Simulation summary

1. Sn-alloyed CaTiO₃ perovskite with 5 Sn on the Ti sublattice per 8 formula units, one special quasirandom structure, stress-free, space group P1, pseudo-cubic axes ordered a ≤ b ≤ c: LDA (remark: not checked against measurements; the cell is polar, so this may be a frozen ferroelectric's response; includes local shifts around the defects) ionic polarization P_ion (nominal charges) 3.9 μC/cm2
2. periodic (001) heterostructure of alternating SrTiO₃ and CaZrO₃ perovskite layers, 1 and 1 cation planes in turn, stress-free, space group Pc, pseudocubic axes a ≤ b: LDA (remark: not checked against measurements; the cell is polar, so this may be a frozen ferroelectric's response; omits the quantum motion that keeps real SrTiO3 non-polar) ionic polarization P_ion (nominal charges) 21.1 μC/cm2
3. SrTiO₃ crystallized in a perovskite lattice, (110) film at +2% biaxial strain, space group Cc, pseudocubic axes a ≤ b: r²SCAN+rVV10 (remark: not checked against measurements; the cell is polar, so this may be a frozen ferroelectric's response; omits the quantum motion that keeps real SrTiO3 non-polar) ionic polarization P_ion (nominal charges) 21.2 μC/cm2
4. Ta-substituted SrTiO₃ perovskite (2 Ta replacing Ti, 1 Sr vacancy, 8-f.u. cell), lowest-energy config. found, stress = 0, SG P2, pseudocubic a ≤ b ≤ c: r²SCAN+rVV10 (remark: not checked against measurements; the cell is polar, so this may be a frozen ferroelectric's response; omits the quantum motion that keeps real SrTiO3 non-polar; includes local shifts around the defects) ionic polarization P_ion (nominal charges) 11.0 μC/cm2
5. Si-doped rutile TiO₂ (1 Si replacing Ti in 8 formula units), (101) film coherently strained to SnO₂, space group P1, axes of the ideal rutile cell: r²SCAN+rVV10 (remark: not checked against measurements; the cell is polar, so this may be a frozen ferroelectric's response; undoped rutile TiO2 comes out much too soft; includes local shifts around the defects) ionic polarization P_ion (nominal charges) 4.9 μC/cm2
6. anatase TiO₂ co-doped with 1 La and 1 V on Ti sites per 8 formula units, lowest-energy ordering found, mechanically free, monoclinic Cm, ideal anatase axes chosen so that a ≤ b: LDA (remark: not checked against measurements; functionals give different space groups; the cell is polar, so this may be a frozen ferroelectric's response; includes local shifts around the defects) ionic polarization P_ion (nominal charges) 8.3 μC/cm2
7. rutile TiO₂ with 2 Y_Ti and 1 V_O per 8-f.u. cell, lowest-energy configuration found, (101) film coherently strained to RuO₂, space group P1, ideal rutile axes: r²SCAN+rVV10 (remark: not checked against measurements; the rutile cell is partly reconstructed; the cell is polar, so this may be a frozen ferroelectric's response; undoped rutile TiO2 comes out much too soft; includes local shifts around the defects) ionic polarization P_ion (nominal charges) 30.3 μC/cm2
8. Te-doped rutile TiO₂ (2 Te replacing Ti in 8 formula units), SG Cm, 1 SQS cell, unstressed, ideal-rutile axes a ≤ b: PBEsol (remark: not checked against measurements; the cell is polar, so this may be a frozen ferroelectric's response; undoped rutile TiO2 comes out much too soft; includes local shifts around the defects) ionic polarization P_ion (nominal charges) 25.0 μC/cm2
9. Zr-alloyed SrTiO₃ perovskite with 5 Zr on the Ti sublattice per 8 formula units, one special quasirandom structure, stress-free, space group P1, pseudo-cubic axes ordered a ≤ b ≤ c: PBEsol (remark: not checked against measurements; the cell is polar, so this may be a frozen ferroelectric's response; omits the quantum motion that keeps real SrTiO3 non-polar; includes local shifts around the defects) ionic polarization P_ion (nominal charges) 8.8 μC/cm2
10. SrTiO₃ crystallized in a perovskite lattice, (110) film clamped to the lattice of LaNiO3, space group Imm2, pseudocubic axes a ≤ b: r²SCAN+rVV10 (remark: not checked against measurements; functionals disagree on whether it's polar; the cell is polar, so this may be a frozen ferroelectric's response; omits the quantum motion that keeps real SrTiO3 non-polar) ionic polarization P_ion (nominal charges) 3.0 μC/cm2
11. perovskite SrTiO3 with 1 Y for Ti and 1 Nb for Ti in 4 formula units, lowest arrangement found, stress-free, space group P1, pseudocubic axes a ≤ b ≤ c: PBEsol (remark: not checked against measurements; the cell is polar, so this may be a frozen ferroelectric's response; omits the quantum motion that keeps real SrTiO3 non-polar; includes local shifts around the defects) ionic polarization P_ion (nominal charges) 23.3 μC/cm2
12. Zr-doped rutile TiO₂ (1 Zr replacing Ti in 8 formula units), (001) thin film at an equibiaxial strain of -2%, C2/m phase, axes of the rutile prototype with a ≤ b: r²SCAN+rVV10 (remark: not checked against measurements; functionals disagree on whether it's polar; undoped rutile TiO2 comes out much too soft; includes local shifts around the defects) ionic polarization P_ion (nominal charges) 0.0 μC/cm2
13. perovskite SrTiO3 with 4 Ba for Sr in 8 formula units, one quasi-random cell, (001) film at 0% biaxial strain, space group Cc, pseudocubic axes a ≤ b: r²SCAN+rVV10 (remark: not checked against measurements; for one orientation of the dopants; the cell is polar, so this may be a frozen ferroelectric's response; omits the quantum motion that keeps real SrTiO3 non-polar; includes local shifts around the defects) ionic polarization P_ion (nominal charges) 18.1 μC/cm2
14. rutile TiO₂ with 1 Ti replaced by Al and 1 O by F in a supercell of 16 formula units, lowest-energy configuration in the search, zero-stress geometry, symmetry Cm, a ≤ b along the parent rutile axes: PBEsol (remark: not checked against measurements; the cell is polar, so this may be a frozen ferroelectric's response; undoped rutile TiO2 comes out much too soft; includes local shifts around the defects) ionic polarization P_ion (nominal charges) 6.6 μC/cm2
15. defective SrTiO₃ (perovskite, 8 f.u. cell, 1 Ti vacancy + 2 O vacancies), lowest-energy config. found, stress = 0, SG P1, pseudocubic a ≤ b ≤ c: LDA (remark: not checked against measurements; the cell is polar, so this may be a frozen ferroelectric's response; omits the quantum motion that keeps real SrTiO3 non-polar; includes local shifts around the defects) ionic polarization P_ion (nominal charges) 12.3 μC/cm2
16. rutile TiO₂ with 2 Ti replaced by Sc and 2 O by F in a supercell of 8 formula units, lowest-energy configuration found, relaxed to zero stress, space group P1, parent rutile axes with a ≤ b: r²SCAN+rVV10 (remark: not checked against measurements; the cell is polar, so this may be a frozen ferroelectric's response; undoped rutile TiO2 comes out much too soft; includes local shifts around the defects) ionic polarization P_ion (nominal charges) 15.6 μC/cm2